crystal & symmetry & system & theory & remark & result \\
\hline
cubic diamond (carbon) & - & substitutional Y, charge +2, spin 3/2, about C3v symmetry, nucleus: C with 4 C at 1.52 to 1.54 Å, 3.62 Å from the atom with the most spin, mean of 3 alike & PBEsol on HSE06 geometries & the ground state is unsure & carbon-13 contact hyperfine coupling 3.58 MHz; anisotropic ¹³C HFC A_aniso (A∥ = A_iso + 2A_aniso) 0.61 MHz; site spin magnetisation (Voronoi-cell integration) 0.013 electrons \\
4H-SiC & P63mc & C on Si's site next to Mg on Si's site, 4H polytype, charge 0, spin 1, on the hexagonal site of Si and the quasi-cubic site of Si, about C1 symmetry, nucleus: C with 3 Si at 1.82 to 1.83 Å and 1 Mg at 2.09 Å, 3.12 Å from the atom with the most spin & hybrid DFT (HSE06) & the ground state is unsure & carbon-13 contact hyperfine coupling 7.59 MHz; anisotropic ¹³C HFC A_aniso (A∥ = A_iso + 2A_aniso) 7.50 MHz; site spin magnetisation (Voronoi-cell integration) 0.151 electrons; Ns↑ − Ns↓ in the atom's PAW sphere 0.005 electrons; l = 1 component of the spin population in the atom's PAW sphere 0.086 electrons \\